According to DFT (PBEsol), a Mg2Y Laves phase(10-10) slab (15.6 Å thick film) has a N(E) within ~0.2 eV of EF of 1.115 states/eV per atom.
According to DFT (PBEsol), a (100)-cut slab of Pd3Pt2 (parent-cubic {211} orientation, thickness of about 8 Å, with replacement of the outermost palladium by ruthenium) has a N(E) within ~0.2 eV of EF of 1.615 states/eV per atom, a degree of spin polarisation around EF of -9.71 % and a maximum local spin moment of 1.002 μB.